First-principles data

Formula & Space group & System & Functional & Result \\
\hline
rhombohedral Zr2Si3C2Ge3 & R3m & - & LDA & density of states within about 0.2 eV of the Fermi energy 0.573 states/eV per atom \\
Pb5Ga3 & Pmmm & - & LDA (VWN) & density of states within about 0.2 eV of the Fermi energy 0.477 states/eV per atom \\
face-centered cubic Sn & - & - & r²SCAN & density of states within about 0.2 eV of the Fermi energy 0.506 states/eV per atom; average Fermi velocity 15.58 10⁵ m/s; energy per atom referenced to the P63/mmc structure 230.7 meV/atom \\
trigonal AuInS2 & P3m1 & - & GGA-PBE & density of states within about 0.2 eV of the Fermi energy 0.183 states/eV per atom; average Fermi velocity 3.902 10⁵ m/s \\
rhombohedral ZrTa4C5 & R-3m & (0001)-plane biaxial strain: +3%, cell clamped out of plane & GGA-PBEsol & density of states within about 0.2 eV of the Fermi energy 0.288 states/eV per atom; elastic strain energy 43.63 meV/atom; avg. in-plane stress (+ = tension) 19.87 GPa \\
trigonal TiMoN2 & P3m1 & - & SCAN & density of states within about 0.2 eV of the Fermi energy 0.387 states/eV per atom; average Fermi velocity 2.496 10⁵ m/s \\
Ti3MoSi3Ge & Pm & +1% biaxial strain in the (001) plane & GGA-PBE & density of states within about 0.2 eV of the Fermi energy 0.580 states/eV per atom \\
rock-salt LaTe & Fm-3m & - & WC & density of states within about 0.2 eV of the Fermi energy 0.645 states/eV per atom; average Fermi velocity 7.027 10⁵ m/s \\